Task: estimate the PBE result for MgZn3O4 (P3m1, #156) ((0001) in-plane biaxial strain of -1.5%).
Answer: hole mass (harmonic mean over directions) 0.792 m_e, energy relative to the unstrained cell 3.872 meV/atom and mean in-plane stress, positive in tension -3.256 GPa

Q: What does PBEsol give for BaSrTi2O6 (Pmm2) (+1.5% uniaxial strain along [100]) (remark: doubtful)?
A: The hole mass (harmonic mean over directions) is 1.138 m_e.

Q: What does SCAN give for chalcopyrite magnesium silicon nitride (I-42d, #122) (uniaxial ε_[001] = +1%, ε_⊥ = 0) (remark: doubtful: the differences between the cells may be largely numerical noise or rounding)?
A: The hole mass (harmonic mean over directions) is 1.488 m_e.

Q: What does GFN1-xTB (tight binding) give for a two-dimensional (2D) nanosheet of WMo2S6 (biaxial strain ε_∥ = +1.2%)?
A: The hole mass (harmonic mean over directions) is 1.182 m_e, the energy relative to the unstrained cell is 3.158 meV/atom and the mean in-plane stress, positive in tension is 1.349 N/m.